ruthenium grain-boundary diffusion along the CSL Σ5 (310)[001] symmetric tilt boundary in face-centred cubic rhodium / r²SCAN (remark: this method missed its lab check; may depend on the cell's width) / Em^[1-30] (Ru interstitial/interstitialcy) 0.50 eV